Computed values

| formula | symmetry | case | functional | result | measured |
|---|---|---|---|---|---|
| RuRhGaGe | F-43m | - | r2SCAN | theoretical density 10.54 g/cc; mean nearest-neighbour (NN) spacing 2.607 angstrom; cell length a 6.021 angstrom; average distance from the Rh site to its 8 nearest neighbors 2.607 angstrom | - |
| WIr₂Ni | I4/mmm | - | LDA | formation enthalpy -0.25 eV per atom | - |
| HfCuNi | I4mm | using the HfPdNi cell parameters | optPBE-vdW | calculated band gap 0.00 eV | - |
| hcp Hf | P63/mmc | -1% biaxial strain in the (10-10) plane | PBEsol | lowest ω_opt(Γ) (< 0 if imaginary) 79.08 cm⁻¹; electron-phonon coupling strength λ 0.434; mean free path of electrons at 300 K 4.961 nm | unstrained Hf (P63/mmc): electron–phonon coupling constant = 0.34 (empirical, from tunnelling, Tc and specific heat) |